Calculated properties

According to GGA-PBEsol, Mg3Zn3S2Se4 (space group Cm) (+1% uniaxial strain along [010]) (remark: without LO-TO splitting) has a highest Γ-point phonon frequency of 341 cm-1.
At the mTASK level, monoclinic PB3O6 (space group C2, #5) shows an average electron effective mass of 1.52 m_e.